Cd4Hg4Te7Se (P3m1) by MACE-MPA-0 (machine-learned potential) -> C44 10.64 GPa, maximum zone-centre vibrational frequency of the computational cell 147.9 cm⁻¹, mixing energy relative to CdHgTe2 and CdHgSe2 in the P3m1 structure 0.063 meV per atom
Ti3Co3Ge2Si (P-62m) by MACE-MPA-0 (machine-learned potential) -> C44 109.3 GPa, isotropic Poisson ratio (VRH) 0.327
InGa2Sb3 (P3m1) by PET-OMat-S (machine-learned potential) -> C44 20.07 GPa, isotropic Poisson ratio (VRH) 0.266, H_V (empirical estimate) 3.299 GPa, polycrystalline P-wave velocity 3.591 km s⁻¹, polycrystalline transverse sound velocity 2.027 km s⁻¹, Debye temperature from elastic constants 210.9 K
Zr2RuFeSe2 (R3m) by DFT (PBE) (remark: doubtful) -> C44 62.01 GPa, isotropic Poisson ratio (VRH) 0.324, polycrystalline P-wave velocity 5.297 km s⁻¹, polycrystalline transverse sound velocity 2.701 km s⁻¹, Debye temperature from elastic constants 345.0 K
CaHfS3 (R32) by DFT (PBE) -> C44 33.05 GPa, maximum zone-centre vibrational frequency of the computational cell 347.9 cm⁻¹
Al2AsSb (Cm) by SevenNet-l3i5 (machine-learned potential) -> C44 20.91 GPa
ferroelectric LN (R3c) by DFT (PBEsol) -> C44 58.64 GPa, isotropic Poisson ratio (VRH) 0.260, polycrystalline P-wave velocity 6.559 km s⁻¹, polycrystalline transverse sound velocity 3.736 km s⁻¹, Debye temperature from elastic constants 564.3 K [lab value: C44 60 GPa (trigonal, 298 K), Poisson's ratio 0.25, longitudinal speed of sound 6570 m/s, or 6.57 km/s, transverse speed of sound 3.777 km/s (trigonal, single crystal, 293 K, Hill average of single-crystal constants, adiabatic, resonance), Debye temperature 572.2 K (298 K, from elastic constants, Hill average from single-crystal elastic constants, ultrasonic pulse)]
TiAsCl (P3m1) by PET-MAD-S 1.6+D3(BJ) (machine-learned potential) -> C44 17.26 GPa
HfZr2N3 (P-3m1) by SevenNet-0 (machine-learned potential) -> C44 121.3 GPa, isotropic Poisson ratio (VRH) 0.337
In2Al3P2As3 (R3m) by SevenNet-l3i5 (machine-learned potential) -> C44 27.32 GPa
GaAlNP (R3m) by DFT-LDA -> C44 55.50 GPa, isotropic Poisson ratio (VRH) 0.292, H_V (empirical estimate) 8.326 GPa, polycrystalline P-wave velocity 6.945 km s⁻¹, polycrystalline transverse sound velocity 3.761 km s⁻¹, Debye temperature from elastic constants 505.7 K
Mg4SnSi3N8 (P3m1) by PET-OMAD-S+D3(BJ) (machine-learned potential) -> C44 63.88 GPa, maximum zone-centre vibrational frequency of the computational cell 1012 cm⁻¹, mixing energy relative to MgSiN2 and MgSnN2 in the P3m1 structure -2.856 meV per atom, isotropic Poisson ratio (VRH) 0.284, polycrystalline P-wave velocity 8.243 km s⁻¹, polycrystalline transverse sound velocity 4.525 km s⁻¹
YSc2N3 (P-3m1) by PET-MAD-S 1.6 (machine-learned potential) -> C44 146.3 GPa
Li4BaSe2I2 (P4/mmm) by SevenNet-l3i5 (machine-learned potential) -> C44 5.96 GPa
CoPtSi4 (R-3m) by MACE-MPA-0 (machine-learned potential) -> C44 44.00 GPa
RhCo (P-6m2) by PET-OMat-S (machine-learned potential) -> C44 90.16 GPa